First-principles data

SrGe2Br5Cl (space group Cm, monoclinic); rVV10 (remark: doubtful: the cell and its end members may not have kept one structure); excess enthalpy over a mechanical mixture of C2/m SrGe2Br6 and C2/m SrGe2Cl6 5.519 meV atom⁻¹
SrGe2BrCl5 (space group Cm); HSE06 (remark: doubtful: it includes the strain energy of another functional's geometry); excess enthalpy over a mechanical mixture of C2/m SrGe2Br6 and C2/m SrGe2Cl6 -13.00 meV atom⁻¹